Computed values

Compound  Symmetry  Case  Method  Remark  Formation energy E_f [eV]
rhombohedral GaAlNAs  R3m  neutral Al vacancy (V_Al), 28-atom cell, μi = μi(pure element)  PBE+D3  doubtful: it includes the strain energy of another functional's geometry  0.65
tetragonal ordered CdTe₀.₅Se₀.₅  P4̄m2  neutral Te vacancy (V_Te), 32-atom cell, μi = μi(pure element)  PBEsol  doubtful: it includes the strain energy of another functional's geometry  2.70
trigonal WMo₃S₆Se₂  P3m1  neutral O interstitial (Oᵢ), 36-atom cell, μi = μi(pure element)  LDA  doubtful: it includes the strain energy of another functional's geometry  -0.79
Cu3Sn  P63/mmc  neutral Sn vacancy, 24-atom cell, Sn-rich  PBEsol  -  1.88